compound; case; method; remark; result
TS2 for cleavage of the Y–O bond of the Y2O3 model cluster Y(OH)2(H2O)-OY(OH)2(H2O) by HF in water; "3 further explicit waters, etchant at 1 mol/L, a path on which the metal first binds the new group; at this point: Y-O breaks"; B3LYP-D4/C-PCM; -; "d(Y–O) for the bond to the leaving group 3.126 Å; magnitude of the imaginary wavenumber 96 1/cm"
the second transition state in the aqueous cleavage of the Y-O bond of YCl2(H2O)-OY(OH)2(H2O) (a cluster model of Y2O3) by H3PO4; "3 further explicit waters, etchant at 1 mol/L, a path on which the metal first binds the new group; at this point: H transfer"; B3LYP-D4/C-PCM; -; "d(Y–O) for the bond to the leaving group 2.383 Å; magnitude of the imaginary wavenumber 660 1/cm"
first intermediate in the aqueous cleavage of the Y-O bond of Y(OH)2(H2O)-OY(OH)2(H2O) (a cluster model of Y2O3) by HF with H3O⁺; "3 further explicit waters, etchant at 1 mol/L, its parts already together, a path on which the metal first binds the new group; at this point: with the bond whole and a new group other than water on the metal"; B3LYP-D4/C-PCM; -; "d(Y–O) for the bond to the leaving group 2.287 Å; new-bond length d(Y–F) 2.118 Å; angle between the newly formed bond and the leaving-group bond 163 degrees"
gaseous YOCl⁻; doublet, anion of: chlorooxoyttrium; ωB97X-D3(BJ); -; "interatomic distance d(Y-O) 1.839 Å; interatomic distance d(Y-Cl) 2.583 Å; Cl–Y–O angle 117 degrees"
intermediate in the aqueous cleavage of the Y-O bond of YF2(H2O)-OY(OH)2(H2O) (a cluster model of Y2O3) by H2O2 (keeping its O-O bond); "3 further explicit waters, etchant at 1 mol/L, a path on which the metal first binds the new group; at this point: with the bond whole and a new group other than water on the metal"; B3LYP-D4/C-PCM; -; d(Y–O) for the bond to the leaving group 2.246 Å
first intermediate (IM1) of the aqueous YCl2(H2O)-OY(OH)2(H2O) + H3PO4 reaction (Y–O cleavage, Y2O3 cluster model); "3 further explicit waters, etchant at 1 mol/L, a path on which the metal first binds the new group; at this point: with the bond whole and a new group other than water on the metal"; B3LYP-D4/C-PCM; -; d(Y–O) for the bond to the leaving group 2.276 Å
the third transition state in the aqueous cleavage of the Y-O bond of Y(OH)2(H2O)-OSi(OH)3 (a cluster model of a silicate of Y) by F⁻; "3 further explicit waters, etchant at 1 mol/L, a path on which the metal first binds the new group; at this point: Y-O breaks"; B3LYP-D4/C-PCM; the vibrations don't confirm a saddle; "d(Y–O) for the bond to the leaving group 2.876 Å; magnitude of the imaginary wavenumber 29 1/cm"
TS2 for cleavage of the Y–O bond of the Y2O3 model cluster Y(OH)F(H2O)-OY(OH)2(H2O) by HF in water; "3 further explicit waters, etchant at 1 mol/L, a path on which the metal first binds the new group; at this point: 2 H transfers"; B3LYP-D4/C-PCM; -; "d(Y–O) for the bond to the leaving group 2.535 Å; magnitude of the imaginary wavenumber 849 1/cm"
transition state in the aqueous cleavage of the Y-O bond of Y(OH)2(H2O)-OSi(OH)3 (a cluster model of a silicate of Y) by acid hydrolysis with H3O⁺; "3 further explicit waters, etchant at 1 mol/L, hydrolysis; at this point: Y-O breaks"; B3LYP-D4/C-PCM; -; "d(Y–O) for the bond to the leaving group 3.152 Å; magnitude of the imaginary wavenumber 92 1/cm"
INT2 for Y–O bond cleavage in Y(OH)F(H2O)-OY(OH)2(H2O) (Y2O3 cluster model) by aqueous HF2⁻; "3 further explicit waters, etchant at 1 mol/L, a path on which the metal first binds the new group; at this point: with the bond whole and a new group other than water on the metal"; B3LYP-D4/C-PCM; -; d(Y–O) for the bond to the leaving group 2.314 Å
transition state in the aqueous cleavage of the Y-O bond of YCl2(H2O)-OY(OH)2(H2O) (a cluster model of Y2O3) by water; "3 further explicit waters, in pure water, hydrolysis; at this point: Y-O breaks"; B3LYP-D4/C-PCM; -; "d(Y–O) for the bond to the leaving group 3.137 Å; magnitude of the imaginary wavenumber 132 1/cm"
first intermediate in the aqueous cleavage of the Y-O bond of Y(OH)2(H2O)-OSi(OH)3 (a cluster model of a silicate of Y) by HF with H3O⁺; "3 further explicit waters, etchant at 1 mol/L, its parts already together, a path on which the metal first binds the new group; at this point: with the bond whole and a new group other than water on the metal"; B3LYP-D4/C-PCM; -; "d(Y–O) for the bond to the leaving group 2.169 Å; new-bond length d(Y–F) 2.162 Å; angle between the newly formed bond and the leaving-group bond 98 degrees"
gaseous YOCl⁺; doublet, cation of: chlorooxoyttrium; ωB97X-D3(BJ); -; "interatomic distance d(Y-O) 2.000 Å; interatomic distance d(Y-Cl) 2.337 Å; Cl–Y–O angle 110 degrees"
gaseous Y(hfac)3; hfac: hexafluoroacetylacetonato; PBE0-D3(BJ); -; "Y-O bond length (central atom to ligand) 2.247 Å; IAO partial charge of the central Y atom 1.49 e; net atomic charge of the central yttrium atom by Bader partitioning 2.36 e"
third transition state in the aqueous cleavage of the Y-O bond of Y(OH)2(H2O)-OSi(OH)3 (a cluster model of a silicate of Y) by H3PO4; "3 further explicit waters, etchant at 1 mol/L, a path on which the metal first binds the new group; at this point: Y-O breaks"; B3LYP-D4/C-PCM; -; "d(Y–O) for the bond to the leaving group 3.192 Å; magnitude of the imaginary wavenumber 59 1/cm"